Computed values

| crystal | symmetry | case | method | remark | result |
|---|---|---|---|---|---|
| RuW2Se4(001) slab | P-1, no. 2 | 13.4 Å thick film | hybrid DFT (HSE06) | - | VBM depth below vacuum 5.5 eV |
| TaLi3O4 | I-43m, no. 217 | - | AM05 | - | directional harmonic mean hole mass ⟨1/m_h*⟩⁻¹ 2.705 m₀ |
| CaAsSe3 | P1, no. 1 | chlorine atom occupying a selenium lattice site (site 4 of 6), site fraction 1/18 | MS-PBEl | doubtful: it includes the strain energy of another functional's geometry | energy of substitution -0.4 eV |
| hexagonal MgB2 | - | arsenic atom occupying a magnesium lattice site, site fraction 1/18 | vdW-DF3-opt1 | - | electronic DOS in a window of about ±0.4 eV centered on the Fermi energy 0.226 states/eV per atom |
| Al2Zn4Sc3(010) slab | C2/m, no. 12 | 8.6 Å thick film | hybrid DFT (HSE06) | - | E_vac − E_F 4.2 eV |
| Bi4In8SeS3 | C222, no. 21 | - | AM05 | doubtful: it includes the strain energy of another functional's geometry | ΔH_f -0.2 eV atom⁻¹ |
| ordered W0.5Mo0.5Ge(11-20) slab | P-6m2, no. 187 | 7.9 Å thick film | DFT (PBEsol) | - | electronic DOS in a window of about ±0.2 eV centered on the Fermi energy 0.347 states/eV per atom |
| ordered Sn0.4375Si0.0625Ge0.5 | Cm, no. 8 | neutral missing germanium atom (site 5 of 8), supercell of 48 atoms | DFT-LDA | doubtful: a label or description may not fit the structure that was computed | electronic DOS in a window of about ±0.4 eV centered on the Fermi energy 0.196 states/eV per atom |
| In4AuNi | P4/mmm, no. 123 | neutral hydrogen at an interstitial site, 24 atoms per supercell, pure elements as reference | DFT (PBEsol) | - | formation enthalpy 0.2 eV |
| Sn5Cu4Au2Pd | P3m1, no. 156 | nickel atom occupying a copper lattice site (site 1 of 4), site fraction 1/12 | PET-OMat-S (machine-learned potential) | - | energy of substitution -0.4 eV |
| Sc5Sb4S | I4/mmm | - | r2SCAN+D3(BJ)-ATM+SOC | - | electronic DOS in a window of about ±0.2 eV centered on the Fermi energy 0.264 states/eV per atom |
| CaMnF6 | P312 | Bi substituting for Ca, 1 in 6 | r2SCAN+rVV10 | - | energy of substitution 5.8 eV |
| Hf2CS | R3m, no. 160 | nitrogen atom occupying a sulfur lattice site, N doping level: 6.25% | r2SCAN+D3(BJ)-ATM | - | electronic DOS in a window of about ±0.4 eV centered on the Fermi energy 0.099 states/eV per atom |
| CuPdHf(110) slab | P4/mmm, no. 123 | 4.7 Å thick film | r2SCAN+SOC | - | electronic DOS in a window of about ±0.2 eV centered on the Fermi energy 0.668 states/eV per atom |
| ordered In0.625Al0.375P | Cm, no. 8 | germanium atom occupying a phosphorus lattice site (site 1 of 8), site fraction 1/16 | DFT (r2SCAN) | doubtful: the moment doesn't fit the electron count, so bands are partly filled on this k-mesh | total magnetic moment per cell 0.556 Bohr magnetons; highest spin moment of any atom 0.143 Bohr magnetons |
| Lu4SiCCl4 | P2/m, no. 10 | - | rev-vdW-DF2 | - | theoretical band gap E_g 0.0 eV |
| monoclinic ZnAs2(001) slab | - | 3.9 Å thick film | optB88-vdW | - | electron affinity 4.6 eV |
| CuRu2Ti3 | P4/mmm, no. 123 | manganese atom occupying a copper lattice site, site fraction 1/4 | DFT (r2SCAN) | - | electronic DOS in a window of about ±0.4 eV centered on the Fermi energy 0.567 states/eV per atom |
| Zn2NiSc3 | C2/m, no. 12 | iron atom occupying a nickel lattice site, site fraction 1/4 | DFT (PBEsol) | - | electronic DOS in a window of about ±0.4 eV centered on the Fermi energy 0.731 states/eV per atom |
| InZnRhZr(110) slab | F-43m, no. 216 | 9.1 Å thick film | SevenNet-l3i5 (machine-learned potential) | - | surface energy γ 0.7 J/m² |
| BiAu2Mg(110) slab | P4/mmm, no. 123 | 4.8 Å thick film | PBEsol+D3 | - | E_vac − E_F 4.0 eV |
| TcSrO3 | C2/m, no. 12 | - | vdW-DF3-opt1 | - | theoretical band gap E_g 0.4 eV |
| BiY2SbO8 | Cmmm, no. 65 | neutral missing oxygen atom (next to 1 Sb and 2 Y), 24 atoms per supercell, pure elements as reference | SevenNet-l3i5 (machine-learned potential) | - | formation enthalpy 2.2 eV |
| HgS(100) slab | Pmmn, no. 59 | 8.4 Å thick film | DFT (r2SCAN) | - | electron affinity 4.8 eV |